Computed values

We ran r2SCAN on CeLaNiSe4 (space group P2_1/m, no. 11) and found that its electron occupation of the 3d subshell per nickel atom is 8.8, its occupied Ni 3d band center relative to the Fermi level is -1.91 eV, its electron occupation of the 4p subshell per selenium atom is 4.5 and its occupied Se 4p band center relative to the Fermi level is -3.30 eV.
We ran r2SCAN on Ge2HgLa2 (space group P4/mbm, no. 127) and found that its electron occupation of the 4s subshell per germanium atom is 1.4, its occupied Ge 4s band center relative to the Fermi level is -8.16 eV, its electron occupation of the 4p subshell per germanium atom is 2.9 and its occupied Ge 4p band center relative to the Fermi level is -2.12 eV.
We ran r2SCAN on BaCu2Sn (space group P6_3/mmc, no. 194) and found that its electron occupation of the 5p subshell per barium atom is 6.0, its occupied Ba 5p band center relative to the Fermi level is -14.30 eV, its electron occupation of the 3d subshell per copper atom is 9.8, its occupied Cu 3d band center relative to the Fermi level is -3.31 eV, its electron occupation of the 5s subshell per tin atom is 1.5 and its occupied Sn 5s band center relative to the Fermi level is -8.07 eV.
When SbSe2Sr4 (space group Cmcm, no. 63) is calculated with r2SCAN+rVV10, the electron occupation of the 5s subshell per antimony atom is 1.8, the occupied Sb 5s band center relative to the Fermi level is -9.12 eV, the electron occupation of the 5p subshell per antimony atom is 4.9, the occupied Sb 5p band center relative to the Fermi level is -2.24 eV, the electron occupation of the 4p subshell per selenium atom is 5.4 and the occupied Se 4p band center relative to the Fermi level is -4.06 eV.
We ran r2SCAN on CuSiSm (space group P6_3/mmc, no. 194) and found that its electron occupation of the 5d subshell per samarium atom is 2.1, its occupied Sm 5d band center relative to the Fermi level is -2.57 eV, its electron occupation of the 3d subshell per copper atom is 9.7, its occupied Cu 3d band center relative to the Fermi level is -3.49 eV, its electron occupation of the 3p subshell per silicon atom is 3.4 and its occupied Si 3p band center relative to the Fermi level is -2.41 eV.
We ran r2SCAN on La2CoSi3 (space group P6/mmm) and found that its electron occupation of the 3p subshell per silicon atom is 2.9 and its occupied Si 3p band center relative to the Fermi level is -3.01 eV.
We ran r2SCAN on Pd6InBi (space group P4/mmm) and found that its electron occupation of the 6s subshell per bismuth atom is 1.7, its occupied Bi 6s band center relative to the Fermi level is -11.20 eV, its electron occupation of the 6p subshell per bismuth atom is 2.9 and its occupied Bi 6p band center relative to the Fermi level is -4.59 eV.
We ran r2SCAN on Ag6InGa (space group R-3) and found that its electron occupation of the 4s subshell per gallium atom is 1.5, its occupied Ga 4s band center relative to the Fermi level is -6.07 eV, its electron occupation of the 4p subshell per gallium atom is 2.5 and its occupied Ga 4p band center relative to the Fermi level is -3.02 eV.